HSE06 run on Na4LiI5 [Immm, orthorhombic], neutral Li vacancy, 50-atom cell finished: theoretical maximum bandgap in the neighbourhood of the Fermi energy = 4.719 eV, theoretical energy gap between occupied and unoccupied states = 0.000 eV
WC run on HfTi5NbN7 [Imm2, orthorhombic], Mo substitutional on Ti (site 5 of 5), 20% Mo finished: density of states N(E) averaged over approximately E_F ± 0.4 eV = 0.411 states/eV per atom
r2SCAN run on Ti2TaNbC3 [R3m, rhombohedral], (11-20) surface plane, 7.7 Å film finished: density of states N(E) averaged over approximately E_F ± 0.2 eV = 0.483 states/eV per atom
r2SCAN+rVV10 run on IrPt3Ni3 [R-3, rhombohedral], (10-11) surface plane, 11.0 Å film finished: total magnetic moment per atom = 0.7 μB per atom
HSE06 run on Ru2NiAg [Cmmm], In substituting for Ag, 1 in 9 finished: substitution energy = -1.2 eV
HSE06 run on AgZnPO4 [I-4, tetragonal], (100) surface plane, 10.2 Å film finished: theoretical smallest valence-to-conduction band gap at the same k-point = 3.872 eV
r2SCAN run on Mn2AlO6, (10-10) thin film, about 8 Å thick (on the ordered crystal's own axes), with Zn for the outermost Mn finished: density of states N(E) averaged over approximately E_F ± 0.2 eV = 0.295 states/eV per atom, spin polarisation in the vicinity of the Fermi level = 93.50 %, largest atomic spin magnetic moment = 2.384 μB
AM05 run on Mg2Ga [P-62m], Pb substituting for Mg (13-fold site), 1 in 18 (remark: doubtful) finished: density of states N(E) averaged over approximately E_F ± 0.4 eV = 0.354 states/eV per atom
N12 run on Ag2Cu2TiS4 [I-42m, tetragonal], P substitutional on S, 1 in 16 (remark: doubtful: the moment doesn't fit the electron count, so bands are partly filled on this k-mesh) finished: net μ_spin per cell = 0.699 μB, largest atomic spin magnetic moment = 0.082 μB
r2SCAN+SOC run on Ta8Ru [I4/mmm, tetragonal], (110) surface plane, 13.8 Å film finished: theoretical band-gap energy = 0.0 eV
HSE06 run on RuN2 [Pnnm], Ni substituting for Ru, 1 in 8 finished: density of states N(E) averaged over approximately E_F ± 0.4 eV = 0.187 states/eV per atom
HSE06 run on RhAl8 [I4/mmm, tetragonal], (100) surface plane, 12.6 Å film finished: density of states N(E) averaged over approximately E_F ± 0.2 eV = 0.375 states/eV per atom
Stillinger-Weber (force field) run on CdZn2HgSe4 [I-4, tetragonal] finished: polycrystalline transverse sound velocity = 2.048 km s⁻¹, elastic Debye temperature θ_D = 232.5 K
TASK run on Mg2C3 [Pnnm], (100) surface, 7.9 Å film finished: valence band maximum below the vacuum level = 4.4 eV
r2SCAN+SOC run on TaNbIn [I4mm, tetragonal], neutral In vacancy, 27-atom cell, from the pure elements (remark: doubtful: it includes the strain energy of another functional's geometry) finished: formation energy E_f = 3.3 eV
HSE06 run on Zn4SSe2Te [Amm2, orthorhombic], neutral interstitial Zn, 32-atom cell finished: theoretical maximum bandgap in the neighbourhood of the Fermi energy = 1.219 eV, theoretical energy gap between occupied and unoccupied states = 1.219 eV